Hf-Nb-Mo compound HfNb2Mo (No. 71), (1 0 1)-oriented surface by DFT-r2SCAN → work function φ 3.71 eV
CaNi5 (P6/mmm), (21-30) surface, no spin by DFT-r2SCAN → work function φ 3.65 eV
Sc-Pt-Cu compound ScPtCu2 (No. 123), (2 2 1)-oriented surface by DFT-r2SCAN → work function φ 4.06 eV
Hf-Ni-Ga compound HfNiGa (No. 189), (10-11)-oriented surface, spin polarisation off by DFT-r2SCAN → work function φ 3.71 eV
Ni2B (nickel boride) (No. 140), (1 1 2)-oriented surface, spin polarisation off by RPBE → work function φ 4.68 eV
TaNiB2 (tantalum nickel boride) (No. 62), (2 1 0)-oriented surface, spin polarisation off by r2SCAN+rVV10 → work function φ 4.76 eV
DyNiGe2 (dysprosium nickel germanide) (No. 63), (1 1 1)-oriented surface, spin polarisation off by DFT-r2SCAN → work function φ 4.24 eV
Zr2Co3Si5 (zirconium cobalt silicide) (No. 72), (0 1 1)-oriented surface by DFT-r2SCAN → work function φ 4.37 eV
Pd2As (P-62m), (10-11) surface by DFT-r2SCAN → work function φ 4.82 eV
Hf2TiN2 (hafnium titanium nitride) (No. 166), (01-12)-oriented surface by DFT-r2SCAN → work function φ 3.72 eV
Ta-Ni-Ir compound TaNi3Ir4 (No. 139), (1 1 6)-oriented surface by DFT-r2SCAN → work function φ 4.82 eV
Ti-Nb-Os compound TiNbOs (No. 63), (1 1 1)-oriented surface by DFT-r2SCAN → work function φ 4.04 eV